Q: What does rev-vdW-DF2 give for Al(CH3CH(CH2)CH3)F adsorbed on Al/Ni-terminated NiAl(110) (remark: this method missed its lab check)?
A: The reaction energy to form it from solid aluminum and gaseous CH4, HF and H2 is -0.29 eV.

Task: estimate the r²SCAN+rVV10//rev-vdW-DF2 result for the reaction Rh(C2H4)2Cp(g) + 5/4 CH3CH2OH(g) → Rh(s) + 5/4 CH2CO(g) + 9/2 C2H4(g) (remark: this method missed its lab check, putting depositions too far uphill).
Answer: electronic energy of reaction 3.32 eV, ΔG_rxn (200 °C, each gas at 1 bar) 0.21 eV, ΔG_rxn (300 °C, each gas at 1 bar) -0.36 eV and ΔG_rxn (400 °C, each gas at 1 bar) -0.92 eV

Task: estimate the rev-vdW-DF2 result for an adlayer of atomic O on Ru(10-15) (1.35 nm² cell) (remark: the surface itself rearranges; lies above a mixture of thinner and denser layers in rev-vdW-DF2).
Answer: work function Φ at 20.7 nm⁻² 6.73 eV and mean net charge per adsorbate from Bader analysis, coverage 20.7 per nm² -0.76 e

Task: estimate the HSE06 result for As incorporated on the Ga sublattice in GaInZnO4 (R3m, rhombohedral) (ordered cell, defect charge +2) (remark: its small supercell probably lowers the symmetry).
Answer: As self-force constant along the softest principal axis 32.0 eV/Å², As self-force constant in the principal direction of intermediate stiffness 44.4 eV/Å² and on-site force constant of As along the stiffest direction 44.4 eV/Å²

Q: What does r²SCAN give for an In atom (neighbours O at 2.08, 2.14, 2.19, 2.21 and 2.35 Å; nearest metal Ga at 2.98 Å; 2.35 Å from the defect) at an O vacancy (charge +1; the missing O was bonded to 1 In, 2 Ga and 1 Zn; nearest metals Ga at 1.9 Å, Zn at 2.0 Å, In at 2.3 Å, Ga at 2.5 Å and Ga at 3.1 Å) in amorphous multicomponent oxide with In, Ga and Zn cations in a mole ratio of 1:2:1 (remark: not checked against measurements; a learned potential made the glass; this method's Ga and In couplings were 30 to 70% too small in two measured radicals; the isotropic part lacks core polarization; this form is never the stable one in HSE06)?
A: The ¹¹⁵In Fermi contact hyperfine coupling is 473 MHz, the ¹¹⁵In hyperfine coupling tensor principal component (smallest in magnitude) is 457 MHz, the intermediate-magnitude principal value of the ¹¹⁵In hyperfine tensor is 458 MHz and the A_max(¹¹⁵In) (hyperfine principal value of largest magnitude) is 505 MHz.

Q: What does HSE06 + Boltzmann transport with a constant relaxation time give for beta-WP2 (r2SCAN-relaxed structure, a < c < b) (remark: the same calculation in r2SCAN missed its lab check on Hall coefficients for a constant mean free path; a component's sign depends on the scattering that is assumed; so anisotropic that a polycrystal's value can lie far from the mean)?
A: The ordinary RH at 295 K (H ∥ a, low-field limit, negative if electron-like) is -29.8 ×10⁻¹⁰ m³/C, the 295 K ordinary Hall coeff. (low field, B along b, − for electrons, + for holes) is -20.4 ×10⁻¹⁰ m³/C, the low-field ordinary Hall coefficient RH at 295 K for B ∥ c is -47.7 ×10⁻¹⁰ m³/C and the ordinary ⟨RH⟩ (295 K, B → 0, orientation average) is -32.7 ×10⁻¹⁰ m³/C.

Task: estimate the rev-vdW-DF2 result for adsorbed OH on Al-terminated Al3Ta(110) (remark: this method missed its lab check).
Answer: ΔE_form (ref. H2O(g) and H2(g)) -1.46 eV

Task: estimate the RPBE on r²SCAN geometries result for Pt incorporated on the Ti sublattice in Ti2N (P42/mnm, tetragonal) (remark: not checked against measurements).
Answer: dissolution energy of Pt with elemental bulk Pt and Ti as reference states 2.63 eV

Q: What does HSE06 on r²SCAN geometries give for the recoil ejection of SiF3 from the surface of hydrogen-terminated Si0.5Ge0.5 (100)-(2×1) with singly capped dimer atoms, modified by adding 2.4 × 10¹⁴ cm⁻² of HF (whole SiF3 group kicked along the outward surface normal, 1 Si–Ge bond to the surface, group's Si atom 1.01 Å below the topmost atom, 1.22 nm² cell, 0 K) (remark: not checked against measurements)?
A: The frozen-fragment dissociation energy for loss of neutral SiF3 is 2.95 eV.

Q: What does rev-vdW-DF2 give for the band of the Si-H stretch of SiH bonded to C and two Si (one mode per cell) at the reacting site after the step SiH4(g) → SiH3* + H* (at the two atoms of one dimer (bare Si and bare C)) on bare Si(001)-2×1 (lateral cell size 2.4 nm²) (remark: the product may have lower forms)?
A: The average length of the bonds undergoing the stretching vibration is 1.507 Å.

Task: estimate the LAK on r²SCAN geometries result for an In atom (bonded to 6 O; 3.73 Å from the defect) at interstitial H (charge -1; as H on metal; nearest metals Ga at 1.7 Å, Zn at 1.7 Å, In at 3.0 Å, Ga at 3.0 Å and In at 3.2 Å) in amorphous multicomponent oxide with In, Ga and Zn cations in a mole ratio of 2:2:1 (remark: such values missed their lab check, which had only other elements; a learned potential made the glass; usually not the lowest form at this charge; includes a lasting rearrangement of the glass).
Answer: nuclear quadrupole interaction constant C_Q(¹¹⁵In) 192 MHz

Task: estimate the PBEsol ΔSCF on r²SCAN+rVV10 geometries result for a surface Ti atom (bonded to 5 O, and to O of the adsorbate; 1.5 Å below the adsorbate-free surface's top heavy atom) beside the adsorbed product of the step O-TiCl3* + H2O → O-TiCl2(OH)* + HCl (earlier: TiCl4 binds at O-H and loses Cl as HCl) on hydroxylated anatase TiO2(001) surface (4.7 terminal OH/nm²) (0.78 nm⁻² coverage) (remark: its lab check passed, but had no case like this; the real surface's full reconstruction is left out; the product may have lower forms; less sure for a transition metal in a compound).
Answer: EB(Ti 2p3/2) − EB(substrate Ti 2p3/2) 0.06 eV

Q: What does HSE06 give for Si incorporated on the Hf sublattice in HfO2 (Pca21, orthorhombic) (remark: this charge state isn't settled)?
A: The shortest Si–O bond length, q = +4 is 1.69 Å, the off-center distance of the Si dopant, charge state +4 is 0.71 Å, the shortest Si–O bond length, q = +2 is 1.72 Å, the off-center distance of the Si dopant, charge state +2 is 0.38 Å, the shortest Si–O bond length, q = 0 is 1.75 Å and the off-center distance of the Si dopant, charge state 0 is 0.27 Å.

Task: estimate the transition-state theory on optB88-vdW//r²SCAN+rVV10 result for the reaction N-H* + MoCl5 → N-MoCl4* + HCl on amorphous Si3N4 with F and NH surface densities of 4.3 and 4.3 nm⁻², respectively (1.16 nm² supercell, gas pressure 10 Pa) (remark: r2SCAN+rVV10 missed its lab check on sticking probabilities; its edge-sharing tetrahedra may be unusually reactive; one patch of a glass that a learned potential made; the slab has a lower form).
Answer: Arrhenius activation energy referenced to the adsorbed state at 250 °C 0.76 eV, log10 of the surface reaction rate constant relative to the adsorbed state, k in s⁻¹, T = 250 °C 5.7, log10 of the reverse rate constant in s⁻¹ at 250 °C 4.1 and log10 of the reaction probability at 250 °C -3.1

Q: What does binary-encounter-Bethe (BEB) theory on Hartree-Fock orbitals with an ωB97M-V threshold give for gaseous Ru(allyl)2(cod) (name: bis(allyl)(1,5-cyclooctadiene)ruthenium) (remark: not checked against measurements; Hartree-Fock's electronic state may differ from DFT's)?
A: The total ionisation cross section σ_ion for 50 eV electrons is 37.6 Å², the total ionisation cross section σ_ion for 70 eV electrons is 39.8 Å², the total ionisation cross section σ_ion for 100 eV electrons is 38.7 Å², the total ionisation cross section σ_ion for 200 eV electrons is 30.7 Å², the total ionisation cross section σ_ion for 500 eV electrons is 18.0 Å² and the total ionisation cross section σ_ion for 1000 eV electrons is 10.9 Å².

Q: What does r²SCAN give for Cl at the Σ3 (112)[1-10] symmetric tilt grain boundary (coherent twin) in bcc Mo (sitting substitutionally on Mo positions, solute excess counted as 8.22 solute atoms per nm²) (remark: the solute changed the boundary's structure)?
A: The nearest-neighbor Cl-Mo distance (shortest) is 2.50 Å, the nearest-neighbor Cl-Cl distance (shortest) is 2.73 Å, the Bader partial charge on the Cl solute is -0.73 e and the expansion normal to the boundary relative to the clean boundary is -0.16 Å.

Q: What does r²SCAN+rVV10 give for coherently strained Au on Ag(110) (1 monolayer)?
A: The work function (WF) is 4.94 eV, the shortest interfacial bond length to substrate Ag is 2.82 Å, the average Bader charge of the first-layer atoms is -0.22 e, the layer-resolved Hirshfeld spin moment per atom of the top layer, absolute value is 0.00 μB and the εd − EF (top layer) is -3.58 eV.

Q: What does r²SCAN+rVV10 give for the NaNbO3 defect pyrochlore (at equilibrium lattice parameters) (remark: not checked against measurements; the defect-pyrochlore cell is probably only metastable; the defect-pyrochlore cell's phonons weren't tested)?
A: The total energy with respect to the perovskite phase is 684.4 meV per formula unit.

Task: estimate the LDA on rescaled PBEsol geometries result for TiN(601) surface (Fm-3m, cubic) (unreconstructed (100) vicinal) (remark: not checked against measurements).
Answer: WF 3.3 eV
Experimentally, TiN (Fm-3m) has a work function of 4.6 eV.

Task: estimate the RPBE result for an isolated Cu adatom at the B-type step (triangular microfacet) on Au(111).
Answer: ΔE(terrace → step foot) -0.435 eV

Task: estimate the DD-RSH-CAM result for Ga incorporated on the Ce sublattice in ceria (CeO2) (Fm-3m, cubic).
Answer: shortest Ga–O bond length, q = +3 1.90 Å, off-center distance of the Ga dopant, charge state +3 0.93 Å, shortest Ga–O bond length, q = +2 1.91 Å, off-center distance of the Ga dopant, charge state +2 0.88 Å, shortest Ga–O bond length, q = +1 1.94 Å and off-center distance of the Ga dopant, charge state +1 0.71 Å

Task: estimate the PBE0-D3(BJ)/SMD//B3LYP-D4 result for the aqueous cleavage of the Si-O bond of SiF2-O in the ring SiF2O(SiH2O)4 (a cluster model of SiO2) by HF2⁻ (associative pathway, 3 additional explicit waters, etchant concentration 1 mol/L) (remark: this method missed its lab check).
Answer: ΔG‡(25 °C, largest rise from reactants or any earlier minimum) 34.0 kJ/mol and log10 of the reaction rate per bond in 1/s from the Eyring equation at 25 °C with 1 M etchant 6.8

Task: estimate the HSE06 on r²SCAN geometries result for an O atom (bonded to 2 Ga and 1 Zn; 3.25 Å from the defect) at interstitial H (charge -1; as a hydroxyl; nearest metals In at 2.6 Å, In at 2.6 Å, In at 3.2 Å, Ga at 3.3 Å and Zn at 3.7 Å) in amorphous multicomponent oxide with In, Ga and Zn cations in a mole ratio of 3:1:1 (remark: such values missed their lab check; a learned potential made the glass; metals trap two of the electrons, and in HSE06 such forms are almost never as stable as charge +1).
Answer: ¹⁷O QCC (C_Q) 4.87 MHz

Task: estimate the B3LYP-D4/C-PCM result for the first transition state in the aqueous cleavage of the Si-H bond of Si(OSiH3)3-H (a cluster model of silicon's native oxide) by acid hydrolysis with H3O⁺ (3 further explicit waters, etchant at 1 mol/L, associative path; at this point: Si-O forms).
Answer: Si–H distance to the leaving group 1.462 Å, magnitude of the imaginary wavenumber 81 cm-1, bond-forming Si–O distance 2.280 Å and bond angle between the attacking and departing groups 76 °

Task: estimate the r²SCAN result for a vacancy on the N sublattice in w-AlN (total spin moment of 0 μB in the -1 charge state and 1 μB in the -2 charge state) (remark: the spin is unsure; this method missed its lab check).
Answer: (-/2-) charge transition level above the VBM 4.64 eV and (-/2-) charge transition level below the CBM 0.27 eV

Q: What does HSE06-D3(BJ)//r²SCAN+rVV10 give for the reaction O-H* + Ru(tmm)(CO)3 → O-Ru(CO)3(tmm·H)* (Ru(tmm)(CO)3 = tricarbonyl(trimethylenemethane)ruthenium) at a full inhibitor layer of (tert-butyl)(dimethylamino)dimethylsilane (bound by SiMe2(tBu)(NMe2) + H* → SiC6H15* + C2H7N; 2.1 per nm²), less one molecule per cell, on non-crystalline SiO2 with 4.1 surface OH groups per square nanometer (lateral cell area: 1.45 nm²) (remark: not checked against measurements; one patch of a glass that a learned potential made; the slab has a lower form)?
A: The reaction energy to the adsorbed products, relative to the separated reactants is -0.37 eV.

Task: estimate the rev-vdW-DF2 result for SiFCH3 adsorbed on Si-terminated IrSi(011) (axes b < a < c).
Answer: net Bader charge of the adsorbate 0.80 e, work function shift on adsorption at 1 adsorbate per 1.57 nm² -0.12 eV and largest harmonic frequency of the adsorbed species 3021 cm-1

Q: What does ωB97M-V/SMD//B3LYP-D4 with 12 explicit outer waters give for [Cu(C2H3N3)2(H2O)]+ (solvent: water) (T-shaped, singlet, ligand bound by 2 ring N, protonated at ring N ×2; ligand, in any protonation state: 1,2,4-triazole)?
A: The sum of IAO charges on the outer-shell water molecules is 0.11 e.

Q: What does transition-state theory on HSE06-D3(BJ)//r²SCAN+rVV10 give for the reaction MoCl5 → MoCl4* + Cl* on pristine amorphous Al2O3 (1.11 nm² supercell, gas pressure 10 Pa) (remark: r2SCAN+rVV10 missed its lab check on sticking probabilities; an upper limit; no saddle was found; one patch of a glass that a learned potential made)?
A: The log10 of the reaction probability at 250 °C is 0.0.

Q: What does scalar-relativistic CCSD(T) give for a two-atom system of uncharged He and Mn in free space (pair energy minus the sum of the isolated-atom energies, lowest state found) (remark: not checked against measurements)?
A: The interaction energy ΔE_int at 0.25 Å is 750.9 eV, the interaction energy ΔE_int at 0.3 Å is 494.8 eV, the interaction energy ΔE_int at 0.35 Å is 336.4 eV, the interaction energy ΔE_int at 0.4 Å is 235.3 eV, the interaction energy ΔE_int at 0.45 Å is 169.5 eV and the interaction energy ΔE_int at 0.5 Å is 125.5 eV.

Q: What does PBEsol give for interstitial C at the metastable form of the coincidence interface of Al-terminated θ-CuAl2(001) with N-terminated WC-type TaN(0001) (one solute per 1.08 nm² of interface, lattice-matched at 3:15 surface cells with a 15° twist, mismatch strain of 0.1% and -3.7% taken up by TaN) (remark: not checked against measurements; an idealized interface, with no sites tried inside the TaN; the clean interface may be only metastable; a lower structure may exist)?
A: The most negative segregation energy from an interstitial site in bulk CuAl2 (negative if segregation is favoured) is -0.54 eV.

Q: What does rev-vdW-DF2 give for the reaction Si2* → 2 Si* on Si-terminated NbSi2(10-12) (remark: this method missed its lab check; the saddle has no imaginary mode on a rigid slab)?
A: The ETS − EIS, with the adsorbed reactant as initial state is 0.55 eV.